Calculated properties

V8Nb3Zr (space group P3m1, No. 156), substitutional Ta on the vanadium site (site 2 of 4), 1 of 24 replaced; TASK; mean density of states in a window of roughly ±0.4 eV centred on E_F 1.077 states/eV per atom
Al3IrFe2 (space group P4/mmm, No. 123); PBEsol+DMFT; largest long-lived d-shell local moment in the paramagnetic state 0.502 μB; max. instantaneous d moment 1.690 μB; quasiparticle mass renormalisation 1.609